Compound	Space group	System	Theory	Remark	Electron affinity χ [eV]	measured
rhombohedral ordered Mg0.75Zn0.25O	R-3m, No. 166	(11-20)-oriented surface, 4.5 Å film	vdW-DF-C09	-	3.38	-
rhombohedral InScO3	R3c, No. 161	(11-20)-oriented surface, 5.5 Å film	GGA-PBE	-	4.54	-
diamond-cubic germanium	Fd-3m, No. 227	(001)-oriented surface, 8.6 Å film, hydrogen-capped	HSEsol	-	3.40	-
monoclinic ordered Ge0.5Si0.5O2	P2_1/c, No. 14	(001)-oriented surface, 9.4 Å film	GGA-PBE	-	4.53	-
monoclinic ordered Sn0.5Ge0.5Se2	C2/m, No. 12	2D form, 1 layer	DFT-LDA	-	5.55	-
orthorhombic Sb2Se3 (antimony(III) selenide)	Pnma, No. 62	2D form, 1 layer	PBE0@PBE	-	3.82	Sb2Se3 (Pnma): electron affinity = 4.15 eV
hexagonal SrAgAs	P6_3/mmc, No. 194	(11-20)-oriented surface, 4.4 Å film	r²SCAN	-	2.97	-
rhombohedral PbCdSeTe	R3m, No. 160	(11-20)-oriented surface, 6.5 Å film	HSE06@PBE	-	3.15	-
rhombohedral NaBiS2 (sodium bismuth sulfide)	R-3m, No. 166	(11-20)-oriented surface, 6.0 Å film	HSE06@PBE	-	3.82	-
ZrS2	P63mc	sheet, 2 layers	DFT-LDA	doubtful	5.60	-
orthorhombic Cd2ZnSeTe2	Imm2, No. 44	(010)-oriented surface, 8.7 Å film	GGA-PBE	-	3.81	-
wurtzite indium(III) phosphide	P6_3mc, No. 186	(10-10)-oriented surface, 7.1 Å film	r²SCAN	-	3.87	InP (F-43m): electron affinity = 4.48 eV